Simulation summary

1. rhombohedral InGaO3 [R3c], Si at the Ga position (Si_Ga), 1 out of 8: DFT (PBEsol) substitution energy -1.09 eV
2. rock-salt GaN [Fm-3m], neutral N interstitial, 32-atom cell: DFT (LDA) (remark: doubtful: the moment doesn't fit the electron count, so bands are partly filled on this k-mesh) net spin moment of the cell 0.556 μB, largest spin moment on one atom 0.130 μB
3. orthorhombic ordered Sn0.5Si0.5 [Pmma], (100) face, 8.6 Å thick hydrogen-passivated film: DFT (PBE) distance between the film's outermost nuclei other than H 6.722 Å, shortest distance between two atoms other than H 2.367 Å
4. Cd4SSe3 [Cm], As substituting for Se (site 1 of 3), 1 in 12: vdW-DF-cx (remark: doubtful: the moment doesn't fit the electron count, so bands are partly filled on this k-mesh) net spin moment of the cell 0.556 μB, largest spin moment on one atom 0.227 μB
5. monoclinic BaSr3Hg2Bi4 [Cm]: PBE+D3 density of states within about 0.4 eV of the Fermi level 0.257 states/eV per atom, energy of mixing from Ba2HgBi2 and Sr2HgBi2 in the Ibam structure 7.872 meV/atom
6. orthorhombic ordered W0.5Mo0.5 [Pmmm], (001) face, 4.4-Å-thick slab: PW91 (remark: doubtful: it includes the strain energy of another functional's geometry) surface energy 2.85 J/m2
7. ZrTiSi4 [Amm2], Ni substituting for Si (site 4 of 4), 1 in 20: DFT (r2SCAN) density of states within about 0.4 eV of the Fermi level 0.275 states/eV per atom
8. rhombohedral InGaAl2P4 [R3m]: PBE+D3(BJ) calculated band gap 1.28 eV